DFT results

- ordered K0.75Na0.25Cl [No. 221]: PBE energy of mixing from NaCl and KCl in the Fm-3m structure 30.82 meV/atom